Calculated properties

DFT-r2SCAN gives an O atom (bonded to 2 Ga and 2 Zn at 1.84 to 2.30 Å) in amorphous Ga-Zn oxide (Ga:Zn = 1:2) (defect-free, quenched sample 6) (remark: such values missed their lab check; a learned potential made the glass) a ¹⁷O quadrupolar coupling constant C_Q of 2.96 MHz and an electric field gradient asymmetry parameter of 0.80.
DFT-r2SCAN gives the aluminum nitride AlN (space group No. 216) (fully relaxed (111)[-1-12] shear deformation) a length of the most stretched Al–N bond at 0% shear strain of 1.891 angstrom, a length of the most stretched Al–N bond at 1.4% shear strain of 1.891 angstrom, a length of the most stretched Al–N bond at 3.5% shear strain of 1.892 angstrom, a length of the most stretched Al–N bond at 7% shear strain of 1.894 angstrom, a length of the most stretched Al–N bond at 10.5% shear strain of 1.899 angstrom and a length of the most stretched Al–N bond at 14% shear strain of 1.906 angstrom.
harmonic transition-state theory on optB88-vdW//rev-vdW-DF2 predicts that Al(CH3)2Cl2(ads) → Al(CH3)2Cl(ads) + Cl(ads) on Al/Cu-terminated θ-CuAl2(101) (remark: the same calculation in rev-vdW-DF2 missed its lab check on barriers) has a log10 k_fwd (s⁻¹) at 200 °C of 9.5, a log10 k_fwd (s⁻¹) at 300 °C of 9.9, a log10 k_fwd (s⁻¹) at 400 °C of 10.3 and a log10(k_rev/s⁻¹) at 300 °C, per site at unit coverages of 7.1.
DFT-PBEsol predicts that the band of the C-H stretch of CH bonded to two C and Hf (5 modes per cell) at the reacting site before the step O-Hf(C5H5)(OH)2* + H2O → O-Hf(OH)3* + CpH (earlier: HfCp(NMe2)3 binds at O-H and loses NMe2 as HNMe2, then H2O replaces the grafted group's NMe2 with OH, releasing HNMe2 (twice)) on (101)-oriented alpha-cristobalite SiO2 with 4.9 Q3 Si-OH surface sites per nm² (supercell cross-section 1.6 nm²) has a mean length of the bonds involved in the stretch of 1.092 angstrom.